DFT results

HSE12 predicts that BaMgPb (P4/nmm) has a mean density of states in a window of roughly ±0.4 eV centred on EF of 0.091 states/eV per atom.
DFT (PBEsol) predicts that aluminum-site iron (Fe_Al) (3-fold site) in D011 nickel trialuminide (doped with 8.33% iron) has a mean density of states in a window of roughly ±0.4 eV centred on EF of 0.297 states/eV per atom.
hybrid DFT (HSE06) predicts that rhombohedral ordered Si0.5Ge0.25Sn0.25 (R-3m, #166) has a mean density of states in a window of roughly ±0.4 eV centred on EF of 0.018 states/eV per atom.
DFT (PBEsol) gives a neutral missing bismuth atom (v_Bi) in hexagonal Bi3Se3O (P6_3/m, #176) (28 atoms/cell) (remark: doubtful) a mean density of states in a window of roughly ±0.4 eV centred on EF of 0.171 states/eV per atom.
DFT (PBEsol) gives monoclinic Pd6ZnIn5 (C2/m, #12) a mean density of states in a window of roughly ±0.4 eV centred on EF of 0.353 states/eV per atom.
rVV10 gives a neutral missing tellurium atom (v_Te) (next to 3 Pt) in trigonal TiPtTe4 (P-3m1, #164) (24 atoms/cell) a mean density of states in a window of roughly ±0.4 eV centred on EF of 0.629 states/eV per atom.
DFT-LDA gives monoclinic NbVS5 (P2_1/m, #11) a mean density of states in a window of roughly ±0.4 eV centred on EF of 0.419 states/eV per atom.
DFT (PBEsol) gives tin-site bismuth (Bi_Sn) (site 3 of 3) in monoclinic ordered Sn0.25Si0.75 (Pm, #6) (substituted fraction x = 1/6) a mean density of states in a window of roughly ±0.4 eV centred on EF of 0.211 states/eV per atom.
N12 predicts that monoclinic Mn3Co7Pt2 (Pm, #6) has a mean density of states in a window of roughly ±0.4 eV centred on EF of 1.591 states/eV per atom, a spin polarization P close to the Fermi level of 39.19 % and a largest atomic spin magnetic moment of 2.435 μB.
vdW-DF3-opt1 gives monoclinic LiMgLa2Au4Zn4 (C2/m, #12) a mean density of states in a window of roughly ±0.4 eV centred on EF of 0.533 states/eV per atom.
DFT (PBEsol) predicts that Au substituting for Pd (site 3 of 4) in Nb2PtPd9 (P4/mmm) (1 in 18) has a mean density of states in a window of roughly ±0.4 eV centred on EF of 0.598 states/eV per atom.
hybrid DFT (HSE06) gives trigonal BaLaZn2Si2 (P-3m1, #164) a mean density of states in a window of roughly ±0.4 eV centred on EF of 0.427 states/eV per atom.
HISS predicts that Pt5S2Se3Te5 (P3m1) has a mean density of states in a window of roughly ±0.4 eV centred on EF of 0.206 states/eV per atom.
r2SCAN+SOC predicts that arsenic-site silicon (Si_As) in rhombohedral CuGeAsTe (R3m, #160) (substituted fraction x = 1/7) has a mean density of states in a window of roughly ±0.4 eV centred on EF of 0.245 states/eV per atom.
DFT (PBEsol) predicts that a neutral nickel antisite on the manganese site (Ni_Mn) in tetragonal MnNiCu2 (I-4m2, #119) (32 atoms/cell) has a mean density of states in a window of roughly ±0.4 eV centred on EF of 0.523 states/eV per atom, a spin polarization P close to the Fermi level of -10.63 %, a M_tot per cell of 28.89 μB and a largest atomic spin magnetic moment of 3.411 μB.
hybrid DFT (HSE06) predicts that a neutral sulfur interstitial (S_i) in rhombohedral Mo3S3I (R-3, #148) (28 atoms/cell) has a mean density of states in a window of roughly ±0.4 eV centred on EF of 0.319 states/eV per atom.
DFT (PBEsol) predicts that a neutral missing strontium atom (v_Sr) (site 2 of 2) in trigonal Sr3TaTi2O9 (P-3m1, #164) (30 atoms/cell) has a mean density of states in a window of roughly ±0.4 eV centred on EF of 0.000 states/eV per atom.
PBEsol+SOC gives Li substituting for Cu in GdAgCu4 (F-43m) (1 in 16) a mean density of states in a window of roughly ±0.4 eV centred on EF of 0.503 states/eV per atom, a M_tot per cell of 28.57 μB, a largest atomic spin magnetic moment of 6.786 μB and a highest atom-resolved orbital moment mL in absolute value of 0.036 μB.
AM05 predicts that trigonal YPtPdIn (P-3m1, #164) has a mean density of states in a window of roughly ±0.4 eV centred on EF of 0.522 states/eV per atom.
OFR2 gives tetragonal BaMg2Si2 (I4/mmm, #139) a mean density of states in a window of roughly ±0.4 eV centred on EF of 0.280 states/eV per atom.
vdW-DF-C09 gives tetragonal ZnLaSn (I4/mmm, #139) (remark: doubtful) a mean density of states in a window of roughly ±0.4 eV centred on EF of 0.554 states/eV per atom.
hybrid DFT (HSE06) predicts that monoclinic La8P4SeS2 (C2/m, #12) has a mean density of states in a window of roughly ±0.4 eV centred on EF of 0.424 states/eV per atom and a La8P4S3–La8P4Se3 mixing energy (C2/m endmembers as reference) of -0.684 meV per atom.
hybrid DFT (HSE06) gives a neutral palladium antisite on the zirconium site (Pd_Zr) (next to 5 Ge, 6 Pd and 4 Zr) in monoclinic ZrPdGe (P2_1/m, #11) (36 atoms/cell) a mean density of states in a window of roughly ±0.4 eV centred on EF of 0.275 states/eV per atom.
DFT (PBEsol) predicts that iridium-site platinum (Pt_Ir) in tetragonal Ta2NbIr (P4_2/mmc, #131) (substituted fraction x = 1/8) has a mean density of states in a window of roughly ±0.4 eV centred on EF of 0.679 states/eV per atom.
DFT (PBEsol) predicts that lead-site indium (In_Pb) (site 2 of 2) in monoclinic Pb6S5 (C2/m, #12) (substituted fraction x = 1/18) has a mean density of states in a window of roughly ±0.4 eV centred on EF of 0.235 states/eV per atom.
r2SCAN+SOC gives a neutral Ir-on-Sc antisite (next to 4 Ir, 4 Pd and 6 Sc) in Sc4IrPd3 (P4/mmm) (32-atom cell) a mean density of states in a window of roughly ±0.4 eV centred on EF of 0.609 states/eV per atom.
HSE03 gives silicon-site aluminum (Al_Si) in ε-FeSi-type nickel monosilicide (substituted fraction x = 1/16) (remark: doubtful: the average over energy may be far from the value at the Fermi level itself, and can even change the other way) a mean density of states in a window of roughly ±0.4 eV centred on EF of 0.250 states/eV per atom.
DFT (r2SCAN) gives monoclinic Nb2MoCrN4 (Pm, #6) a mean density of states in a window of roughly ±0.4 eV centred on EF of 0.280 states/eV per atom and a largest atomic spin magnetic moment of 2.387 μB.
vdW-DF-cx predicts that W substituting for Y in AlB2-type YB2 (P6/mmm) (1 in 18) has a mean density of states in a window of roughly ±0.4 eV centred on EF of 0.308 states/eV per atom.
hybrid DFT (HSE06) predicts that rhombohedral Pd3NiGa4 (R3, #146) has a mean density of states in a window of roughly ±0.4 eV centred on EF of 0.242 states/eV per atom.
BEEF-vdW predicts that Li2In4Bi2SeS3 (C2) (remark: doubtful) has a mean density of states in a window of roughly ±0.4 eV centred on EF of 0.121 states/eV per atom.
DFT (r2SCAN) gives silicon-site gallium (Ga_Si) (site 3 of 3) in orthorhombic Sr2Pd3ZnSi4 (C222, #21) (substituted fraction x = 1/12) a mean density of states in a window of roughly ±0.4 eV centred on EF of 0.387 states/eV per atom.